Formula & System & Theory & Remark & Shortest bond from adsorbate Si to surface Ti [Å] & Shortest bond from adsorbate N to surface Ti [Å] & Shortest bond from adsorbate H to surface Ti [Å] & Largest change in Si-H bond length on adsorption [Å] & Largest change in Si-N bond length on adsorption [Å] & Largest change in C-N bond length on adsorption [Å] \\
\hline
SiH2(NHtBu)2 adsorbed on bare TiN(111), ending in Ti & undissociated, 0.68 molecules/nm² & r2SCAN+rVV10 & the slab's magnetism is unchecked; the slab's magnetism is probably much exaggerated; at best metastable, as a reacted form is lower in r2SCAN+rVV10 & 2.55 & 2.25 & 1.83 & 0.212 & 0.133 & 0.039 \\